HSE06-D3(BJ)//r²SCAN+rVV10 predicts that the reaction OH* + aniline → NHPh* + H2O on hydroxylated m-ZrO2(-111) slab carrying 4.5 bridging OH per nm² (1.33 nm² cell) (remark: not checked against measurements) has a reaction energy (from the separated reactants to the adsorbed products) of -1.41 eV, a reaction energy (from the separated reactants to the separated products) of -0.18 eV and a desorption energy of the gaseous product of 1.22 eV.
DLPNO-CCSD(T)/CBS//B3LYP-D4 plus ωB97M-V/SMD solvation with no outer waters predicts that the aqueous speciation reaction [B(OH)3] + C6H6O2 = [B(C6H5O2)(OH)2] + H2O (ligand, in any protonation state: catecholate) (remark: not checked against measurements, and ωB97M-V/SMD's mean absolute error on binding constants is 8.1 log units) has a log10 of the equilibrium constant at 25 °C of -4.0.
r²SCAN ΔSCF on HSE06 geometries gives an N atom (bonded to 3 Si at 1.70 to 1.79 Å; 3.3 Å from the defect's centre; 3.7 Å into the amorphous Si3N4 from the interface) at an N vacancy (charge 0; spin moment 1 μB; 5.8 Å into the amorphous Si3N4 from the interface) in a stack of SiO2 on Si3N4 (remark: atoms' shifts narrowly missed their lab check; one small model of the interface; the mean of any spin-split line; atoms move off their sites) a core-level N 1s binding-energy shift (relative to the same atom without the defect) of -0.26 eV.
B2GP-PLYP-D3(BJ)//ωB97X-D3(BJ) gives the gas-phase ion-pair formation e⁻ + TeH(NEtMe) → Te(NEtMe)⁺ + H⁻ + e⁻ (remark: not checked against measurements; a ground state's spin is unsure) a thermochemical threshold energy at 0 K of 9.20 eV.
r²SCAN+rVV10 predicts that initially clean m-HfO2(-111) after O → 2 Br exchange at 5.3 O sites per nm² (1.31 nm² cell) (remark: a rebuilt layer, which a real surface needn't reach) has a mean Bader charge before the modification (surface Hf bonded to 1 Br of the added atoms) of 2.70 e, a mean Bader charge after the modification (surface Hf bonded to 1 Br of the added atoms) of 2.67 e, a mean length of the intact back bonds to O before the modification (surface Hf bonded to 1 Br of the added atoms) of 2.118 Å and a mean length of the intact back bonds to O after the modification (surface Hf bonded to 1 Br of the added atoms) of 2.111 Å.
HSE06 ΔSCF on r²SCAN+rVV10 geometries predicts that a C atom (in C2H6N; bonded to 3 H and N; one of 2 alike) of the adsorbed product of the step SiMe2(NMe2)2 → SiMe2(NMe2)* + NMe2* on clean (0001)-oriented α-Al2O3 surface (coverage 0.73 per nm²) (remark: its lab check passed, but had no case like this; the product may have lower forms) has a core-level C 1s binding energy (from the vacuum level of the adsorbate-free surface, calibrated to one measured line) of 289.62 eV.
transition-state theory on rev-vdW-DF2//r²SCAN+rVV10 gives butanethiol adsorbed on amorphous SiO2 with 4.1 OH per nm² (1.45 nm² cell) (remark: not checked against measurements; one patch of a glass that a learned potential made; the slab has a lower form) a Arrhenius activation energy of molecular desorption (250 °C) of 0.78 eV, a log10 of the rate constant of molecular desorption in s⁻¹ (150 °C) of 8.1, a log10 of the rate constant of molecular desorption in s⁻¹ (250 °C) of 9.9, a log10 of the rate constant of molecular desorption in s⁻¹ (350 °C) of 11.1 and a log10 of the rate constant of molecular desorption in s⁻¹ (450 °C) of 12.0.
HSE06 on r²SCAN geometries gives an O atom (bonded to 4 Zn; 2.43 Å from the defect) at interstitial H (charge +1; as a hydroxyl; nearest metals Zn at 2.3 Å, Zn at 2.4 Å, Ga at 2.5 Å, Zn at 2.5 Å and Zn at 2.6 Å) in amorphous Ga-Zn mixed oxide with a molar Ga-to-Zn ratio of 1:2 (remark: such values missed their lab check; a learned potential made the glass) a quadrupole coupling C_Q of ¹⁷O of 2.66 MHz.
harmonic transition-state theory on optB88-vdW//rev-vdW-DF2 gives the reaction Ti(N(CH3)2)(Cp)* → Ti(Cp)* + N(CH3)2* on Si-terminated TiSi(210) (axes b < c < a) (remark: the same calculation in rev-vdW-DF2 missed its lab check on barriers) a log10 of the forward rate constant in s⁻¹ (200 °C) of 3.0, a log10 of the forward rate constant in s⁻¹ (300 °C) of 4.9, a log10 of the forward rate constant in s⁻¹ (400 °C) of 6.3 and a log10 of the backward rate constant in s⁻¹ (300 °C, per site at unit coverages) of 11.7.
DFT (r2SCAN) predicts that an In atom (bonded to 5 O; 3.74 Å from the defect) at interstitial H (charge -1; as a hydroxyl; nearest metals Ga at 2.5 Å, In at 2.7 Å, Zn at 3.0 Å, In at 3.4 Å and In at 3.5 Å) in amorphous InGaZnO4 generated with a cooling rate of 270 K/ps (remark: such values missed their lab check, which had only other elements; a learned potential made the glass; it may ionize in a larger cell; metals trap two of the electrons, and in HSE06 such forms are almost never as stable as charge +1) has a quadrupole coupling C_Q of ¹¹⁵In of -233 MHz and a field-gradient asymmetry η of 0.74.
r²SCAN+rVV10 gives a Cl atom (bonded to Al, and to Ru of the surface) of intact adsorbed AlMe2Cl on (2×2)-O_hcp/Ru(0001) at θ_O = 0.25 (coverage 0.99 per nm²) a bond length Cl-Al of 2.34 Å, a bond length Cl-Ru (to the surface) of 2.45 Å and a height above the adsorbate-free surface's top heavy atom of 1.3 Å.
PBE0-D4//rev-vdW-DF2 gives the sublimation 1/2 In2(NMe2)4(Me)2(s) → InC5H15N2(g) (molecular crystal, space group P21/c, 4 formula units per primitive cell, hypothetical packing copied from the Ga analogue, an ordered model of a disordered crystal) (remark: the same calculation in rev-vdW-DF2 missed its lab check on differences between like compounds; the real compound may be bridged, and far less volatile) a static sublimation energy (no vibrations) of 147.3 kJ/mol and a sublimation enthalpy at 298 K (estimated as the static energy minus 2RT) of 142.3 kJ/mol.
r²SCAN+rVV10//rev-vdW-DF2 gives CHCHCCH(ads) on CoSi2(110) with Co/Si termination (remark: the same calculation in rev-vdW-DF2 missed its lab check) a formation energy (against CH4(g) and H2(g)) of 4.64 eV.
DFT (r2SCAN) gives Cd2AuAg [Fm-3m, No. 225] (r2SCAN structure) (remark: the lattice has imaginary phonons at 295 K in one or more functionals) a ballistic conductance per area (across the (001) plane) of 0.782 ×10¹⁵ S/m², a ballistic conductance per area (across the (110) plane) of 0.764 ×10¹⁵ S/m² and a ballistic conductance per area (across the (111) plane) of 0.794 ×10¹⁵ S/m².
RPBE + defect scattering theory predicts that off-center substitutional F at the Ru site in AlRu [Pm-3m, No. 221] (remark: not checked against measurements) has a residual resistivity in the dilute limit of 9.54 μΩ cm per at.%.
PBE0-D3(BJ) gives gaseous AlH(CH3)I a Al-C distance (centre to ligand) of 1.939 Å, a Al-H distance (centre to ligand) of 1.579 Å, a Al-I distance (centre to ligand) of 2.484 Å, an intrinsic atomic orbital charge on the central Al of 0.81 e and a Bader charge on the central Al of 2.22 e.
r²SCAN+rVV10 predicts that the reaction Si-O + NH3 → Si-NH2 + H-O of one molecule with one Si-O bond in organosilicate glass (SiCOH) with CH3/Si = 1/3 (Si30C10O55H30 model) (at one 1.6 Å bond picked as typical, with the attacked Si bonded to 4 O, and the leaving O to 2 Si at an angle of 153° to the bond, with the molecule beside it, before it reacts) (remark: the glass is a bond-switching model) has a Bader charge of the attacked Si of 3.26 e, a Bader charge of the leaving O of -1.64 e, a Bader charge of the molecule's N of -1.40 e and a Bader charge of the transferred H of 0.47 e.
DD-r²SCAN predicts that a beryllium-for-carbon substitution in 4H-SiC [P6_3mc, No. 186] (on the quasi-cubic site of C, net spin 0 μB at charge +4 and 1 μB at charge +3) (remark: it has rearranged away from the named sites; an unsure charge correction) has a mass-weighted displacement ΔQ between the charge states (+4/+3) of 1.45 amu^½ Å and a largest displacement of an atom between the charge states (+4/+3) of 0.17 Å.
rev-vdW-DF2//r²SCAN+rVV10 gives the reaction SiHCl(g) + H* → SiH2Cl* (insertion in a surface bond) at a surface Ge atom next to Ge on H-terminated Si(001)-(2×1) (2.36 nm² cell) (remark: not checked against measurements; a lower path may exist) an activation barrier (from the adsorbed state) of 0.17 eV, a transition-state energy (relative to the separated reactants) of -0.71 eV and a reverse barrier of 1.69 eV.
detailed balance with unit sticking on optB88-vdW//rev-vdW-DF2 gives the MoOBr3 adsorbate on Mo(110) (remark: the same calculation in rev-vdW-DF2 missed its lab check on binding energies) a log10 of the desorption rate constant in s⁻¹ (200 °C) of -42.0, a log10 of the desorption rate constant in s⁻¹ (300 °C) of -31.4 and a log10 of the desorption rate constant in s⁻¹ (400 °C) of -23.9.
r²SCAN with a full core hole predicts that the mean spectrum of 8 random O atoms in amorphous oxide with a metal composition of In:Ga:Zn = 5:1:3 (defect-free, quenched sample 3, 1 eV broadening, energy scale calibrated to ZnO's measured peak) (remark: such values missed their lab check; a learned potential made the glass) has an onset of the O K-edge absorption (where the cross-section reaches 0.25 Mb) of 531.73 eV, a centroid of the O K-edge absorption (over 528 to 548 eV) of 538.58 eV and a peak energy of the O K-edge absorption (the only peak) of 533.7 eV.
PBEsol on r²SCAN geometries predicts that an extra Ru atom in hydrogenated amorphous carbon (a-C:H) with 36% H (charge +1, Fermi level at mid-gap, mean over cells' lowest sites) (remark: not checked against measurements; the glass is a bond-switching model) has a solution energy (against bulk Ru) of 3.25 eV and a solution energy (against a free Ru atom) of -4.52 eV.
rev-vdW-DF2//r²SCAN+rVV10 predicts that the reaction GeH3SiH3(g) → GeH3* + SiH3* (dissociative adsorption) at two neighbouring rebonded atoms at a step's foot (bare Si and bare Si) on H-covered Si(001)-(2×1) with rebonded SB step edges, apart from the reacting sites (4.73 nm² cell) (remark: not checked against measurements) has an adsorption energy before reaction (negative if bound) of -0.67 eV and a reaction energy (from the separated reactants to the product, at the best site found) of -2.74 eV.
DFT (r2SCAN) gives an O atom (bonded to 3 Ga and 1 Zn; 3.66 Å from the defect) at interstitial H (charge -1; as a hydroxyl; nearest metals Zn at 2.5 Å, Ga at 2.6 Å, In at 2.8 Å, In at 2.9 Å and In at 3.0 Å) in amorphous oxide with a metal composition of In:Ga:Zn = 2:3:1 (remark: not checked against measurements; a learned potential made the glass; metals trap two of the electrons, and in HSE06 such forms are almost never as stable as charge +1; includes a lasting rearrangement of the glass; without the cell's charged background, about 0.2 eV higher per unit of positive charge; with the core hole its sign may differ) an initial-state O 1s binding-energy shift (relative to its element's mean in the defect-free film) of 0.20 eV and an initial-state O 1s binding-energy shift (relative to the same atom without the defect) of 0.04 eV.